crystal	space group	theory	volume [Å³ per atom]
FeTi$_{2}$S$_{4}$	C2/m, No. 12	DFT-LDA	14.3
Al6As5P	P31m	GFN1-xTB (tight binding)	21.6
InAlS3	R3c	DFT (PBE)	19.9
TaAs	I4$_{1}$md, No. 109	PET-OMAD-S (machine-learned potential)	17.1